Computed values

HSE06 on r2SCAN+rVV10 geometries run on polar orthorhombic (Pca21) HfO2 with Ti on 12.5% of the cation sites, 0 GPa, one Hf28Ti4O64 quasirandom supercell, spatially uniform +P to −P switching, cross-plane oxygen motion through Pbcm finished: calculated VBM–CBM gap (at the transition state) = 4.7 eV
r2SCAN ΔSCF on r2SCAN+rVV10 geometries run on hydroxylated m-HfO2(-111) with terminal and bridging OH coverages of 2.3 and 2.3 nm⁻², C atom (bonded to N and 2 C; C-N 1.36 Å, C-C 1.40 to 1.41 Å) of intact adsorbed benzotriazole, at a coverage of 0.76/nm² (remark: its lab check passed, but had no case like this) finished: C 1s XPS binding energy referred to the vacuum level of the surface before adsorption and calibrated to a single measured peak = 290.96 eV
r2SCAN+rVV10 run on NH2/H-terminated AlN(10-10) (one NH2 on each surface Al, one H on each surface N), gain peak (mostly the symmetric N-H stretch of NH2 bonded to Al and Hf) in the infrared difference spectrum (after less before, reacting groups only, field normal to the surface, 20 cm-1 line width) of the step N-H* + HfCl4 → N-HfCl3* + HCl, simulation cell of 0.9 nm² (remark: not checked against measurements; noisy force constants; the product may have lower forms) finished: IR intensity gained per cell (single-line equivalent at equal height) = 2.5 km/mol
harmonic transition-state theory on r2SCAN+rVV10//rev-vdW-DF2 run on reaction IrCp(CO)* → Ir(CO)* + (Cp)* on Ir(111) (remark: the same calculation in rev-vdW-DF2 missed its lab check on barriers) finished: log10 of the forward rate constant in s⁻¹ at 200 °C = 7.1, log10 of the forward rate constant in s⁻¹ at 300 °C = 7.9, log10 of the forward rate constant in s⁻¹ at 400 °C = 8.4, log10 kb (s⁻¹ per site, unit coverages) at 300 °C = 9.0
PBE0-D3(BJ)/SMD//B3LYP-D4 with no outer waters run on aqueous conversion of [Ba(HO2)(H2O)8]⁺ (capped square antiprismatic, singlet, ligand bound by 1 O, protonated at O) to [Ba(HO2)(H2O)6]⁺ (square antiprismatic, singlet, ligand bound by 1 O and 1 OH, protonated at coordinated O), balanced by liquid water; ligand, in any protonation state: peroxide (remark: not checked against measurements) finished: standard Gibbs energy difference (products − reactants) at 25 °C = -18.5 kJ/mol
r2SCAN ΔSCF on r2SCAN+rVV10 geometries run on β-Si3N4 (0001) facet functionalized with NH2 at 6.0/nm² and NH at 6.0/nm², F atom (bonded to Ta; accepting an H bond from N; one of 5 alike) of intact adsorbed TaF5, at a coverage of 0.67/nm² (remark: not checked against measurements) finished: F 1s binding energy shift vs. Ta-bonded F in gaseous TaF5 (F–Ta bond length 1.88 Å) = -2.93 eV, initial-state part of the F 1s shift (relative to F bonded to Ta in gaseous TaF5, 1.88 Å from its heavy neighbour) = -1.67 eV, final-state (screening) part of the F 1s shift (relative to F bonded to Ta in gaseous TaF5, 1.88 Å from its heavy neighbour) = -1.26 eV
r2SCAN+rVV10 run on hydroxylated wurtzite ZnO(0001) with 5.6 nm⁻² bridging OH, dosed to an adsorbed HCl coverage of 1.8 nm⁻², cell area 1.08 nm² (remark: a rebuilt layer, which a real surface needn't reach; the polar slab has an unscreened field) finished: ⟨q_Bader⟩ before modification, surface Zn sites taking up 1 added Cl = 1.30 e, average Bader charge on surface Zn atoms with 1 added Cl, after surface modification = 1.29 e, average backbond length to O before the modification for surface Zn bound to 1 of the added Cl (intact backbonds only) = 1.991 Å, ⟨d(Zn–O)⟩ of the intact back bonds after modification for surface Zn bonded to 1 of the added Cl atoms = 1.998 Å
r2SCAN+rVV10 run on H-adsorbed TiN(100) (θ = 16.8 H/nm², initially adsorbate-free surface), cell area 0.71 nm² (remark: a rebuilt layer, which a real surface needn't reach; from a provisional projection) finished: arithmetic mean of the H-N ICOHP over added H atoms bonded to 1 N = -8.86 eV, ⟨ICOBI⟩(H–N), added H, CN_N = 1 = 0.84
LAK on r2SCAN geometries run on amorphous InGaZnO4 with a low mass density of 5.53 g cm⁻³, O atom (bonded to 1 In, 1 Ga and 2 Zn at 1.83 to 2.19 Å), undefected host, quenched structure no. 8 (remark: such values missed their lab check; a learned potential made the glass) finished: oxygen-17 quadrupolar coupling C_Q = -2.00 MHz
optB88-vdW//rev-vdW-DF2 run on the reaction CH2CHCCH* → CHCHCCH* + H* on Ru(10-15) (remark: not checked against measurements) finished: reaction energy at infinite separation of the adsorbed species = -0.10 eV
r2SCAN+rVV10 run on ZrO2 (polar orthorhombic, Pca2_1) co-doped with Gd on 6.25% and Sc on 6.25% of cation sites, with charge-compensating vacancies on 3.12% of the O sublattice, mechanically free, single Zr28Gd2Sc2O62 SQS, monodomain, long axis as 1, polarization as 3, sign of P taken from the fluorite reference (remark: not checked against measurements; a more distorted form of the stress-free polar phase is lower) finished: piezo coefficient d33 = -2.1 pm/V, piezo coefficient d31 = 0.9 pm/V, piezo coefficient d32 = -4.2 pm/V, piezo coefficient d15 = -0.2 pm/V, piezo coefficient d24 = 10.5 pm/V, clamped-film piezoelectric coefficient d33,f along c = -3.26 pm/V
RPA+rSE@PBEsol//r2SCAN+rVV10 run on HF adsorbed on fluorinated rutile SnO2(110), with 4.7 terminal F and 4.7 bridging F per nm², coverage 0.78 per nm², intact (remark: not checked against measurements; depends on the slab's thickness) finished: adsorption energy, negative when adsorption is favourable = -0.43 eV